Computed values

Mg_4 on hydroxylated monoclinic HfO₂(-111), terminal OH density 2.3 nm⁻², bridging OH density 2.3 nm⁻² (most stable configuration found, no reaction with the surface) was studied in r²SCAN+rVV10 (remark: this method missed its lab check), where its energy released per atom when isolated adatoms aggregate into the cluster (positive if exothermic) equals 0.39 eV, its binding energy of one atom to the rest of the adsorbed cluster, relative to an isolated adatom (positive if bound) equals 0.60 eV, its E/atom above the bulk metal equals 0.58 eV, its average binding energy per atom of the supported cluster, free-atom reference (positive = bound) equals 1.24 eV and its fragmentation energy into adsorbed clusters of 2 and 2 atoms equals 0.15 eV.